{"formula": "ScInS2", "sg": "P6_3/mmc", "xc": "PET-OMAD-S (machine-learned potential)", "bulk modulus B [GPa]": 53}
{"formula": "TaNbAu", "sg": "P4/nmm", "case": "on the lattice of TaNbPd", "xc": "r2SCAN+SOC", "D(E) averaged from about 0.2 eV below to about 0.2 eV above EF [states/eV per atom]": 0.669}
{"formula": "MgYZn2In", "sg": "I-4m2", "xc": "PET-OMat-S (machine-learned potential)", "mean atomic volume [A^3/atom]": 21.3}
{"formula": "Lu4S4TeSe", "sg": "C2/m", "xc": "HSE06", "calculated density [g/cm³]": 6.292, "average distance from each atom to its closest neighbor [Å]": 2.706, "cell parameter a [Å]": 6.636, "unit-cell edge length b [Å]": 12.85, "lattice constant c [Å]": 6.637, "lattice parameter β (conventional cell) [°]": 105.3}